Calculated properties

When In$_5$NP$_2$As$_2$ [#160] is calculated with PET-MAD-S 1.6 (machine-learned potential), the c$_{44}$ is 26.26 GPa.